CeTeCl (P4/nmm)
functional: HSE
volume: 28 Å³ per atom

PdTeO3 (P21/m)
functional: r²SCAN+rVV10
volume: 15 Å³ per atom

Ba2MgPd (R3m)
functional: MACE-MPA-0 (machine-learned potential)
volume: 41 Å³ per atom

FrRbK2OBr2 (I4mm)
functional: GGA-PBEsol
volume: 34 Å³ per atom

Hf3ZrBi2P2 (P3m1)
functional: r²SCAN+SOC
volume: 21 Å³ per atom

In2SnS (I-42d), under uniaxial strain of +0.75% in the [110] direction
functional: GGA-PBEsol
volume: 31 Å³ per atom

Ca2Rh3Ni (R-3m), +2% uniaxial strain along [1-100]
functional: PET-OMat-S (machine-learned potential)
volume: 17 Å³ per atom

Sr3W2O9 (R-3m)
functional: PET-MAD-S 1.6+D3(BJ) (machine-learned potential)
volume: 13 Å³ per atom